Task: estimate the band alignment (HSE06, as a correction to r2SCAN+rVV10) result for a (101̄0)-oriented surface of Na₃Ca₃AlSb₄ (#186).
Answer: energy difference EC − E(H⁺/H₂) at pH 7 (HSE06, vacuum scale) 2.16 eV, E(O₂/H₂O) − EV (HSE06, pH 7) -2.54 eV and limiting overpotential available for splitting neutral water on the most stable crystal face at the HSE06 level -2.54 eV

Q: What does band alignment (HSE06, as a correction to r2SCAN+rVV10) give for a (001)-oriented surface of samarium oxyiodide (#129)?
A: The energy difference EC − E(H⁺/H₂) at pH 7 (HSE06, vacuum scale) is 1.67 eV, the E(O₂/H₂O) − EV (HSE06, pH 7) is 1.66 eV and the limiting overpotential available for splitting neutral water on the most stable crystal face at the HSE06 level is 1.66 eV.

Task: estimate the band alignment (HSE06, as a correction to r2SCAN+rVV10) result for the (110) surface of MgTe (F-43m) (atoms: as cut, against: water).
Answer: energy difference EC − E(H⁺/H₂) at pH 7 (HSE06, vacuum scale) 2.04 eV, E(O₂/H₂O) − EV (HSE06, pH 7) 0.23 eV and min(HER margin, OER margin) at pH = 7 from HSE06 0.23 eV

Task: estimate the band alignment (HSE06, as a correction to r2SCAN+rVV10) result for the (11-20) surface of ZnAlSbTe (R3m) (against: water).
Answer: energy difference EC − E(H⁺/H₂) at pH 7 (HSE06, vacuum scale) 0.74 eV, E(O₂/H₂O) − EV (HSE06, pH 7) 0.09 eV and min(HER margin, OER margin) at pH = 7 from HSE06 0.09 eV

Q: What does band alignment (HSE06, as a correction to r2SCAN+rVV10) give for a (010)-oriented surface of CdZn₂Te₃ (#9)?
A: The energy difference EC − E(H⁺/H₂) at pH 7 (HSE06, vacuum scale) is 0.55 eV, the E(O₂/H₂O) − EV (HSE06, pH 7) is 0.35 eV and the limiting overpotential available for splitting neutral water on the most stable crystal face at the HSE06 level is 0.35 eV.

Q: What does band alignment (HSE06, as a correction to r2SCAN+rVV10) give for a (101̄4)-oriented surface of ecandrewsite (zinc metatitanate) (against: water)?
A: The energy difference EC − E(H⁺/H₂) at pH 7 (HSE06, vacuum scale) is 0.49 eV, the E(O₂/H₂O) − EV (HSE06, pH 7) is 3.06 eV and the min(HER margin, OER margin) at pH = 7 from HSE06 is 0.49 eV.

Q: What does band alignment (HSE06, as a correction to r2SCAN+rVV10) give for a (010)-oriented surface of CdGaSbS (#29) (against: water)?
A: The energy difference EC − E(H⁺/H₂) at pH 7 (HSE06, vacuum scale) is 0.44 eV, the E(O₂/H₂O) − EV (HSE06, pH 7) is -0.12 eV and the limiting overpotential available for splitting neutral water on the most stable crystal face at the HSE06 level is -0.12 eV.

Q: What does band alignment (HSE06, as a correction to r2SCAN+rVV10) give for a (001)-oriented surface of Sb₈Se₃S₉ (#2)?
A: The energy difference EC − E(H⁺/H₂) at pH 7 (HSE06, vacuum scale) is 0.13 eV, the E(O₂/H₂O) − EV (HSE06, pH 7) is 0.26 eV and the limiting overpotential available for splitting neutral water on the most stable crystal face at the HSE06 level is 0.13 eV.

Task: estimate the band alignment (HSE06, as a correction to r2SCAN+rVV10) result for the (111) surface of Cs2NaAsBr6 (Fm-3m) (remark: about 1.0 eV less on a face of like energy).
Answer: energy difference EC − E(H⁺/H₂) at pH 7 (HSE06, vacuum scale) 1.59 eV

Q: What does band alignment (HSE06, as a correction to r2SCAN+rVV10) give for a (130)-oriented surface of Ag₂ZnGeTe₃S (#8) (against: water)?
A: The energy difference EC − E(H⁺/H₂) at pH 7 (HSE06, vacuum scale) is -0.35 eV, the E(O₂/H₂O) − EV (HSE06, pH 7) is -0.28 eV and the min(HER margin, OER margin) at pH = 7 from HSE06 is -0.35 eV.

Q: What does band alignment (HSE06, as a correction to r2SCAN+rVV10) give for a (001)-oriented surface of TmOBr (#129)?
A: The energy difference EC − E(H⁺/H₂) at pH 7 (HSE06, vacuum scale) is 1.74 eV, the E(O₂/H₂O) − EV (HSE06, pH 7) is 2.53 eV and the limiting overpotential available for splitting neutral water on the most stable crystal face at the HSE06 level is 1.74 eV.

Q: What does band alignment (HSE06, as a correction to r2SCAN+rVV10) give for the (01-12) surface of CaHgO2 (R-3m)?
A: The energy difference EC − E(H⁺/H₂) at pH 7 (HSE06, vacuum scale) is 1.53 eV, the E(O₂/H₂O) − EV (HSE06, pH 7) is 1.07 eV and the limiting overpotential available for splitting neutral water on the most stable crystal face at the HSE06 level is 1.07 eV.

Q: What does band alignment (HSE06, as a correction to r2SCAN+rVV10) give for a (221)-oriented surface of Ag₂CdSiTe₃Se (#8) (remark: a learned potential puts a cut that couldn't be used 0.08 J/m² lower)?
A: The energy difference EC − E(H⁺/H₂) at pH 7 (HSE06, vacuum scale) is -0.21 eV, the E(O₂/H₂O) − EV (HSE06, pH 7) is 0.24 eV and the limiting overpotential available for splitting neutral water on the most stable crystal face at the HSE06 level is -0.21 eV.

Task: estimate the band alignment (HSE06, as a correction to r2SCAN+rVV10) result for a (110)-oriented surface of Zn₂SnSiP₄ (#82).
Answer: energy difference EC − E(H⁺/H₂) at pH 7 (HSE06, vacuum scale) 0.18 eV, E(O₂/H₂O) − EV (HSE06, pH 7) 0.52 eV and limiting overpotential available for splitting neutral water on the most stable crystal face at the HSE06 level 0.18 eV

Task: estimate the band alignment (HSE06, as a correction to r2SCAN+rVV10) result for a (010)-oriented surface of lithium magnesium orthosilicate (#7).
Answer: energy difference EC − E(H⁺/H₂) at pH 7 (HSE06, vacuum scale) 3.87 eV, E(O₂/H₂O) − EV (HSE06, pH 7) 1.86 eV and limiting overpotential available for splitting neutral water on the most stable crystal face at the HSE06 level 1.86 eV

Q: What does band alignment (HSE06, as a correction to r2SCAN+rVV10) give for a (111̄)-oriented surface of Cu₂Ga₂TeSe₃ (#5)?
A: The energy difference EC − E(H⁺/H₂) at pH 7 (HSE06, vacuum scale) is -0.11 eV, the E(O₂/H₂O) − EV (HSE06, pH 7) is 0.23 eV and the limiting overpotential available for splitting neutral water on the most stable crystal face at the HSE06 level is -0.11 eV.

Q: What does band alignment (HSE06, as a correction to r2SCAN+rVV10) give for the (001) surface of Sr2CaZr3O9 (P4/mmm) (remark: a learned potential puts a cut that couldn't be used 0.48 J/m² lower; the crystal distorts in a learned potential)?
A: The energy difference EC − E(H⁺/H₂) at pH 7 (HSE06, vacuum scale) is 3.39 eV, the E(O₂/H₂O) − EV (HSE06, pH 7) is 0.27 eV and the limiting overpotential available for splitting neutral water on the most stable crystal face at the HSE06 level is 0.27 eV.

Task: estimate the band alignment (HSE06, as a correction to r2SCAN+rVV10) result for a (111)-oriented surface of Cu₂CdSiTeS₃ (#8) (remark: a learned potential puts a cut that couldn't be used 0.12 J/m² lower).
Answer: energy difference EC − E(H⁺/H₂) at pH 7 (HSE06, vacuum scale) 0.06 eV, E(O₂/H₂O) − EV (HSE06, pH 7) 0.45 eV and limiting overpotential available for splitting neutral water on the most stable crystal face at the HSE06 level 0.06 eV

Task: estimate the band alignment (HSE06, as a correction to r2SCAN) result for a (100)-oriented surface of olivine-type cadmium orthogermanate (against: water).
Answer: energy difference EC − E(H⁺/H₂) at pH 7 (HSE06, vacuum scale) -0.04 eV, E(O₂/H₂O) − EV (HSE06, pH 7) 1.63 eV and min(HER margin, OER margin) at pH = 7 from HSE06 -0.04 eV

Task: estimate the band alignment (HSE06, as a correction to r2SCAN+rVV10) result for a (011̄2)-oriented surface of BaHgO₂ (#166).
Answer: energy difference EC − E(H⁺/H₂) at pH 7 (HSE06, vacuum scale) 2.53 eV, E(O₂/H₂O) − EV (HSE06, pH 7) 0.22 eV and limiting overpotential available for splitting neutral water on the most stable crystal face at the HSE06 level 0.22 eV

Task: estimate the band alignment (HSE06, as a correction to r2SCAN+rVV10) result for the (010) surface of As2Se3 (P21/c).
Answer: energy difference EC − E(H⁺/H₂) at pH 7 (HSE06, vacuum scale) 0.28 eV, E(O₂/H₂O) − EV (HSE06, pH 7) 0.18 eV and limiting overpotential available for splitting neutral water on the most stable crystal face at the HSE06 level 0.18 eV

Q: What does band alignment (HSE06, as a correction to r2SCAN+rVV10) give for a (001)-oriented surface of zinc monoarsenide (#61) (remark: edges about 0.4 eV higher on a face of like energy)?
A: The energy difference EC − E(H⁺/H₂) at pH 7 (HSE06, vacuum scale) is 0.13 eV, the E(O₂/H₂O) − EV (HSE06, pH 7) is -0.44 eV and the limiting overpotential available for splitting neutral water on the most stable crystal face at the HSE06 level is -0.44 eV.

Q: What does band alignment (HSE06, as a correction to r2SCAN+rVV10) give for a (110)-oriented surface of β-bismuth tetratitanate?
A: The energy difference EC − E(H⁺/H₂) at pH 7 (HSE06, vacuum scale) is 0.72 eV, the E(O₂/H₂O) − EV (HSE06, pH 7) is 1.63 eV and the limiting overpotential available for splitting neutral water on the most stable crystal face at the HSE06 level is 0.72 eV.

Task: estimate the band alignment (HSE06, as a correction to r2SCAN+rVV10) result for the (0001) surface of beta-GaSe (P63/mmc).
Answer: energy difference EC − E(H⁺/H₂) at pH 7 (HSE06, vacuum scale) 0.43 eV, E(O₂/H₂O) − EV (HSE06, pH 7) 0.09 eV and limiting overpotential available for splitting neutral water on the most stable crystal face at the HSE06 level 0.09 eV